DFT results

Task: estimate the RPBE//rev-vdW-DF2 result for the reaction Ru(Me-amd)2* + H* → Ru(Me-amd)* + HMe-amd* on Ru(10-11) (HMe-amd: N,N'-dimethylacetamidine, Me-amd: N,N'-dimethylacetamidinate) (remark: this method puts whole depositions too far uphill).
Answer: ΔEr (each adsorbed species calculated separately) 0.27 eV

Q: What does RPBE//rev-vdW-DF2 give for the surface reaction WF* + H* = W* + HF* on the (110) facet of W (remark: this method puts whole depositions too far uphill)?
A: The ΔEr (each adsorbed species calculated separately) is 2.31 eV.

Task: estimate the rev-vdW-DF2//r²SCAN+rVV10 result for the reaction O-H* + O-SiH2I* → (O)2SiH2* + HI (later ligand exchange; following O-H* + SiH2I2 → O-SiH2I* + HI; the grafted Si is bonded to one O of the surface) on hydroxylated α-Al2O3(0001), with 15.3 bridging OH per nm² (1.37 nm² cell) (remark: not checked against measurements; other bonds change too).
Answer: energy change of reaction, final state = separated products 0.86 eV

Task: estimate the optB88-vdW//rev-vdW-DF2 result for surface decomposition of CHNH2* to CNH2* + H* on the Si termination of NiSi2(111) (remark: not checked against measurements).
Answer: ΔEr (each adsorbed species calculated separately) 0.67 eV

Q: What does r²SCAN+rVV10//rev-vdW-DF2 give for BH3* → BH2* + H* on Mo(110) precovered with 7.1 F/nm² (supercell area of 1.12 nm²) (remark: not checked against measurements; the layer rearranges into a higher form than its reference, and a lower one may exist)?
A: The ΔEr (each adsorbed species calculated separately) is -0.35 eV.

Task: estimate the RPBE//rev-vdW-DF2 result for the reaction of adsorbed MoI4 with adsorbed Si to form adsorbed MoI3 and adsorbed SiI on the Si-terminated (110) facet of Mo3Si (remark: this method puts whole depositions too far uphill).
Answer: ΔEr (each adsorbed species calculated separately) -0.67 eV

Task: estimate the r²SCAN+rVV10//rev-vdW-DF2 result for Al(CH3)2Cl2* → Al(CH3)Cl2* + CH3* on the Al-terminated γ-TiAl (110) surface (remark: this method puts whole depositions too far uphill; the slab's lower magnetic state isn't used).
Answer: ΔEr (each adsorbed species calculated separately) -0.25 eV

Q: What does RPBE//rev-vdW-DF2 give for the reaction Si3H8* → SiH3SiH2SiH2* + H* on Si-terminated ZrSi2(021) (axes c < a < b) (remark: not checked against measurements; a pose with a barely broken bond is lower)?
A: The ΔEr (each adsorbed species calculated separately) is -1.33 eV.

Q: What does rev-vdW-DF2 give for the reaction SiCl2I* → SiClI* + Cl* on Co/Si-terminated CoSi(100) (remark: not checked against measurements)?
A: The ΔEr (each adsorbed species calculated separately) is -0.07 eV.

Task: estimate the r²SCAN+rVV10//rev-vdW-DF2 result for the elementary step P2* → 2 P* on CoAl(110) with mixed Al/Co termination (remark: not checked against measurements; the slab's lower magnetic state isn't used).
Answer: ΔEr (each adsorbed species calculated separately) -0.80 eV

Q: What does RPBE//r²SCAN+rVV10 give for the reaction O-H* + HfCp2Cl2 → O-Hf(C5H5)Cl2* + CpH (HfCp2Cl2 = dichlorobis(cyclopentadienyl)hafnium) on TiN(111), with a full layer of O in the places of the next N, and H on one O in three (0.93 nm² cell) (remark: not checked against measurements)?
A: The reaction energy before product desorption, relative to the separated reactants is 0.50 eV, the ΔE, separated reactants → separated products is 0.12 eV and the reaction energy for desorption of the gaseous product is -0.38 eV.

Q: What does rev-vdW-DF2 give for the reaction CO* → C* + O* on Al/Ni-terminated NiAl(110) precovered with 4.3 CO per nm² (supercell area of 0.94 nm²) (remark: not checked against measurements)?
A: The ΔEr (each adsorbed species calculated separately) is -0.40 eV.

Q: What does optB88-vdW//r²SCAN+rVV10 give for the reaction O-H* + Mo(C6H6)2 → O-Mo(C6H6)(C6H6·H)* on amorphous HfO2 with 6.7 OH per nm² (1.19 nm² cell) (remark: not checked against measurements; a structure isn't fully relaxed; one patch of a glass that a learned potential made)?
A: The reaction energy before product desorption, relative to the separated reactants is -0.29 eV.

Q: What does rev-vdW-DF2 give for Al(N(CH3)2)Br* → AlBr* + N(CH3)2* on the Al-terminated Al3Ti(110) surface (remark: this method puts whole depositions too far uphill)?
A: The ΔEr (each adsorbed species calculated separately) is 0.45 eV.

Q: What does r²SCAN+rVV10//rev-vdW-DF2 give for the dissociation of adsorbed CH3N(CH)CHCH(O)N(CH3)CH3 into adsorbed CH3N(C)CHCH(O)N(CH3)CH3 and H on Co(0001) (remark: not checked against measurements)?
A: The ΔEr (each adsorbed species calculated separately) is -0.04 eV.

Q: What does RPBE//rev-vdW-DF2 give for surface decomposition of SiBr2Cl2* to SiBrCl2* + Br* on the Si termination of tetragonal-phase MoSi2(112) (remark: not checked against measurements)?
A: The ΔEr (each adsorbed species calculated separately) is -1.46 eV.